Simulation summary

Within r2SCAN shifted to the HSE06 gap, Mg2VN3 [Cmc21] is found to have a refractive index extrapolated to infinite wavelength of 2.39, an electronic contribution to the dielectric constant of 5.70, a 589 nm refractive index of 2.52, a birefringence in the long-wavelength limit of 0.119, a Δn at 589 nm of 0.134 and an Abbe's number of 13.

Within r2SCAN+U shifted to the HSE06 gap, Tl2NiO4 [#46] is found to have a refractive index extrapolated to infinite wavelength of 2.42, an electronic contribution to the dielectric constant of 5.84, a 589 nm refractive index of 2.59, a birefringence in the long-wavelength limit of 0.138, a Δn at 589 nm of 0.037 and a photon energy at which the direct absorption coefficient reaches 1 μm⁻¹ of 1.09 eV.

Li3Gd(BO3)2 [#14] was studied in r2SCAN shifted to the HSE06 gap, where its refractive index extrapolated to infinite wavelength equals 1.64, its electronic contribution to the dielectric constant equals 2.69, its 589 nm refractive index equals 1.65, its birefringence in the long-wavelength limit equals 0.043, its Δn at 589 nm equals 0.045 and its Abbe's number equals 74.

Within r2SCAN+rVV10 shifted to the HSE06 gap, C14H14BrF3O2 [#2] is found to have a refractive index extrapolated to infinite wavelength of 1.68, an electronic contribution to the dielectric constant of 2.83, a 589 nm refractive index of 1.71, a birefringence in the long-wavelength limit of 0.198, a Δn at 589 nm of 0.222 and an Abbe's number of 33.

LiNpBr5 [#15] was studied in r2SCAN+rVV10 shifted to the HSE06 gap, where its refractive index extrapolated to infinite wavelength equals 1.87, its electronic contribution to the dielectric constant equals 3.50, its 589 nm refractive index equals 1.94, its birefringence in the long-wavelength limit equals 0.067, its Δn at 589 nm equals 0.084 and its Abbe's number equals 16.

Within r2SCAN+U shifted to the HSE06 gap, Li8CoO6 [#185] is found to have a refractive index extrapolated to infinite wavelength of 1.85, an electronic contribution to the dielectric constant of 3.42, a 589 nm refractive index of 1.97, a birefringence in the long-wavelength limit of 0.003, a Δn at 589 nm of 0.026 and a photon energy at which the direct absorption coefficient reaches 1 μm⁻¹ of 2.68 eV.

Within r2SCAN+U shifted to the HSE06 gap, Ni2MnV3(PO4)6 [#1] is found to have a refractive index extrapolated to infinite wavelength of 1.96, an electronic contribution to the dielectric constant of 3.85, a 589 nm refractive index of 1.62, a birefringence in the long-wavelength limit of 0.128, a Δn at 589 nm of 0.412 and a photon energy at which the direct absorption coefficient reaches 1 μm⁻¹ of 1.61 eV.

C12H16Br4CuN2 [#2] was studied in r2SCAN+rVV10 shifted to the HSE06 gap, where its refractive index extrapolated to infinite wavelength equals 1.76, its electronic contribution to the dielectric constant equals 3.11, its 589 nm refractive index equals 1.86, its birefringence in the long-wavelength limit equals 0.118, its Δn at 589 nm equals 0.189 and its photon energy at which the direct absorption coefficient reaches 1 μm⁻¹ equals 2.28 eV.

CaAgSbTe3 [#11] was studied in r2SCAN+rVV10 shifted to the HSE06 gap, where its refractive index extrapolated to infinite wavelength equals 3.81, its electronic contribution to the dielectric constant equals 14.5, its 589 nm refractive index equals 4.94, its birefringence in the long-wavelength limit equals 0.228, its Δn at 589 nm equals 1.039 and its photon energy at which the direct absorption coefficient reaches 1 μm⁻¹ equals 1.45 eV.

Within r2SCAN+rVV10 shifted to the HSE06 gap, C17H16N4O2 [P-1] is found to have a refractive index extrapolated to infinite wavelength of 1.76, an electronic contribution to the dielectric constant of 3.08, a 589 nm refractive index of 1.80, a birefringence in the long-wavelength limit of 0.248, a Δn at 589 nm of 0.271 and an Abbe's number of 26.

Within r2SCAN+rVV10 shifted to the HSE06 gap, C4H6N4O4 [#2] is found to have a refractive index extrapolated to infinite wavelength of 1.78, an electronic contribution to the dielectric constant of 3.16, a 589 nm refractive index of 1.83, a birefringence in the long-wavelength limit of 0.558, a Δn at 589 nm of 0.638 and an Abbe's number of 19.

Tl3NpBr7 [#8] was studied in r2SCAN+rVV10 shifted to the HSE06 gap, where its refractive index extrapolated to infinite wavelength equals 2.16, its electronic contribution to the dielectric constant equals 4.66, its 589 nm refractive index equals 2.52, its birefringence in the long-wavelength limit equals 0.072, its Δn at 589 nm equals 0.381 and its photon energy at which the direct absorption coefficient reaches 1 μm⁻¹ equals 2.04 eV.

Rb3VTeSe3 [#160] was studied in r2SCAN+rVV10 shifted to the HSE06 gap, where its refractive index extrapolated to infinite wavelength equals 2.30, its electronic contribution to the dielectric constant equals 5.31, its 589 nm refractive index equals 2.98, its birefringence in the long-wavelength limit equals 0.021, its Δn at 589 nm equals 0.041 and its photon energy at which the direct absorption coefficient reaches 1 μm⁻¹ equals 2.09 eV.

Within r2SCAN+rVV10 shifted to the HSE06 gap, (AsCl3)3(Cl2) [Cm] is found to have a refractive index extrapolated to infinite wavelength of 1.77, an electronic contribution to the dielectric constant of 3.12, a 589 nm refractive index of 1.80, a birefringence in the long-wavelength limit of 0.167, a Δn at 589 nm of 0.184 and an Abbe's number of 28.

K2Tl2Se2S [#12] was studied in r2SCAN shifted to the HSE06 gap + spin-orbit coupling, where its refractive index extrapolated to infinite wavelength equals 3.78, its electronic contribution to the dielectric constant equals 14.3, its birefringence in the long-wavelength limit equals 3.183, its Δn at 589 nm equals 2.764, its photon energy at which the direct absorption coefficient reaches 1 μm⁻¹ equals 0.58 eV and its calculated absorption onset energy minus bandgap equals 0.14 eV.

TlMnVBr6 [#5] was studied in r2SCAN+U+rVV10 shifted to the HSE06 gap, where its refractive index extrapolated to infinite wavelength equals 2.04, its electronic contribution to the dielectric constant equals 4.17, its 589 nm refractive index equals 2.15, its birefringence in the long-wavelength limit equals 0.064, its Δn at 589 nm equals 0.185 and its photon energy at which the direct absorption coefficient reaches 1 μm⁻¹ equals 1.87 eV.